{"compound": "intermediate of the Si(CH₃)₃-NHSiH₃ + HF reaction (SiCN cluster model, Si–N cleavage, in water)", "system": "3 further explicit waters, etchant at 1 mol/L, associative path; at this point: adduct", "method": "ωB97M-V/SMD//B3LYP-D4", "Wiberg bond index of the Si–N bond to the leaving group": 0.26, "IAO atomic charge at the Si centre [e]": 1.53, "IAO charge q(N) of the leaving atom [e]": -0.96, "Wiberg bond order (WBO) of the new silicon–fluorine bond": 0.42}
{"compound": "the second transition state in the aqueous cleavage of the Si-N bond of Si(NH2)2-NH in the ring Si(NH2)2NH(SiH2NH) (a cluster model of silicon nitride) by water (helped by H3PO4)", "system": "3 further explicit waters, etchant at 1 mol/L, associative path; at this point: 2 H transfers", "method": "ωB97M-V/SMD//B3LYP-D4", "Wiberg bond index of the Si–N bond to the leaving group": 0.56, "IAO atomic charge at the Si centre [e]": 1.72, "IAO charge q(N) of the leaving atom [e]": -1.12}
{"compound": "fourth transition state in the aqueous cleavage of the Si-N bond of Si(NH2)F2-NH2 (a cluster model of silicon nitride) by F⁻", "system": "3 further explicit waters, etchant at 1 mol/L, associative path; at this point: Si-F forms", "method": "ωB97M-V/SMD//B3LYP-D4", "Wiberg bond index of the Si–N bond to the leaving group": 0.46, "IAO atomic charge at the Si centre [e]": 1.89, "IAO charge q(N) of the leaving atom [e]": -0.76, "Wiberg index for the partially formed Si-F bond": 0.16}
{"compound": "second transition state for cleavage of the Si-N bond in the silicon nitride cluster model Si(NH₂)F₂-NH₂ by aqueous HF₂⁻", "system": "3 further explicit waters, etchant at 1 mol/L, associative path; at this point: 2 H transfers", "method": "ωB97M-V/SMD//B3LYP-D4", "Wiberg bond index of the Si–N bond to the leaving group": 0.64, "IAO atomic charge at the Si centre [e]": 1.93, "IAO charge q(N) of the leaving atom [e]": -0.94}
{"compound": "third transition state in the aqueous cleavage of the Si-N bond of Si(NHSiH3)(NH2)2-NH2 (a cluster model of silicon nitride) by HF with H3O⁺", "system": "3 further explicit waters, etchant at 1 mol/L, its parts already together, associative path; at this point: 2 H transfers", "method": "ωB97M-V/SMD//B3LYP-D4", "Wiberg bond index of the Si–N bond to the leaving group": 0.68, "IAO atomic charge at the Si centre [e]": 1.76, "IAO charge q(N) of the leaving atom [e]": -0.94}
{"compound": "sixth transition state in the aqueous cleavage of the Si-N bond of Si(NH2)3-NHSiH3 (a cluster model of silicon nitride) by acetic acid", "system": "3 further explicit waters, etchant at 1 mol/L, associative path; at this point: Si-N breaks", "method": "ωB97M-V/SMD//B3LYP-D4", "Wiberg bond index of the Si–N bond to the leaving group": 0.14, "IAO atomic charge at the Si centre [e]": 1.73, "IAO charge q(N) of the leaving atom [e]": -0.99}
{"compound": "first saddle point along the Si–N bond-breaking path for Si(NH₂)₃-NHBH₂ (SiBN cluster model) + F⁻ in water", "system": "3 further explicit waters, etchant at 1 mol/L, associative path; at this point: Si-F forms", "method": "ωB97M-V/SMD//B3LYP-D4", "Wiberg bond index of the Si–N bond to the leaving group": 0.65, "IAO atomic charge at the Si centre [e]": 1.75, "IAO charge q(N) of the leaving atom [e]": -0.94, "Wiberg index for the partially formed Si-F bond": 0.14}
{"compound": "second transition state for cleavage of the Si-N bond in the silicon nitride cluster model SiF₃-N(SiH₃)₂ by aqueous H₂PO₄⁻", "system": "3 further explicit waters, etchant at 1 mol/L, associative path; at this point: H transfer", "method": "ωB97M-V/SMD//B3LYP-D4", "Wiberg bond index of the Si–N bond to the leaving group": 0.75, "IAO atomic charge at the Si centre [e]": 1.97, "IAO charge q(N) of the leaving atom [e]": -1.34}
{"compound": "second transition state in the aqueous cleavage of the Si-N bond of Si(NH2)F2-N(SiH3)2 (a cluster model of silicon nitride) by F⁻", "system": "3 further explicit waters, etchant at 1 mol/L, associative path; at this point: Si-O forms and 2 H transfers", "method": "ωB97M-V/SMD//B3LYP-D4", "Wiberg bond index of the Si–N bond to the leaving group": 0.62, "IAO atomic charge at the Si centre [e]": 1.87, "IAO charge q(N) of the leaving atom [e]": -1.31, "Wiberg index for the partially formed Si-O bond": 0.31}
{"compound": "Si(NHSiH₃)(NH₂)₂-NH₂ cluster model of silicon nitride at the second transition state of H₃PO₄-mediated Si–N bond hydrolysis in water", "system": "3 further explicit waters, etchant at 1 mol/L, associative path; at this point: 2 H transfers", "method": "ωB97M-V/SMD//B3LYP-D4", "Wiberg bond index of the Si–N bond to the leaving group": 0.72, "IAO atomic charge at the Si centre [e]": 1.72, "IAO charge q(N) of the leaving atom [e]": -0.98}
{"compound": "the third transition state in the aqueous cleavage of the Si-N bond of Si(OSiH3)3-NHSiH3 (a cluster model of silicon oxynitride) by HF", "system": "3 further explicit waters, etchant at 1 mol/L, associative path; at this point: Si-N breaks", "method": "ωB97M-V/SMD//B3LYP-D4", "Wiberg bond index of the Si–N bond to the leaving group": 0.19, "IAO atomic charge at the Si centre [e]": 1.94, "IAO charge q(N) of the leaving atom [e]": -0.99}
{"compound": "first intermediate in the aqueous cleavage of the Si-N bond of Si(OSiH3)2(NH2)-NHSiH3 (a cluster model of silicon oxynitride) by water (helped by H3PO4)", "system": "3 further explicit waters, etchant at 1 mol/L, associative path; at this point: adduct", "method": "ωB97M-V/SMD//B3LYP-D4", "Wiberg bond index of the Si–N bond to the leaving group": 0.80, "IAO atomic charge at the Si centre [e]": 1.80, "IAO charge q(N) of the leaving atom [e]": -1.17}
{"compound": "first intermediate in the aqueous cleavage of the Si-N bond of SiF2-NH in the ring SiF2NH(SiH2NH)2 (a cluster model of silicon nitride) by F⁻", "system": "3 further explicit waters, etchant at 1 mol/L, associative path; at this point: adduct", "method": "ωB97M-V/SMD//B3LYP-D4", "Wiberg bond index of the Si–N bond to the leaving group": 0.63, "IAO atomic charge at the Si centre [e]": 1.87, "IAO charge q(N) of the leaving atom [e]": -1.12, "Wiberg bond order (WBO) of the new silicon–oxygen bond": 0.73}
{"compound": "the first intermediate in the aqueous cleavage of the Si-N bond of Si(OH)-NH at a corner of the cage Si4(NH)6, whose other corners bear H (a cluster model of silicon nitride) by F⁻", "system": "3 further explicit waters, etchant at 1 mol/L, associative path; at this point: adduct", "method": "ωB97M-V/SMD//B3LYP-D4", "Wiberg bond index of the Si–N bond to the leaving group": 0.57, "IAO atomic charge at the Si centre [e]": 1.76, "IAO charge q(N) of the leaving atom [e]": -1.16, "Wiberg bond order (WBO) of the new silicon–fluorine bond": 0.40}
{"compound": "sixth transition state in the aqueous cleavage of the Si-N bond of Si(NHSiH3)F2-NHSiH3 (a cluster model of silicon nitride) by HF with H3O⁺", "system": "3 further explicit waters, etchant at 1 mol/L, its parts already together, associative path; at this point: Si-N breaks", "method": "ωB97M-V/SMD//B3LYP-D4", "Wiberg bond index of the Si–N bond to the leaving group": 0.05, "IAO atomic charge at the Si centre [e]": 1.99, "IAO charge q(N) of the leaving atom [e]": -1.01}
{"compound": "third TS of OH⁻-induced Si–N bond scission in aqueous Si(NHSiH₃)₂(NH₂)-NHSiH₃ (a molecular model of silicon nitride)", "system": "3 further explicit waters, etchant at 1 mol/L, associative path; at this point: Si-N breaks", "method": "ωB97M-V/SMD//B3LYP-D4", "Wiberg bond index of the Si–N bond to the leaving group": 0.22, "IAO atomic charge at the Si centre [e]": 1.74, "IAO charge q(N) of the leaving atom [e]": -0.99}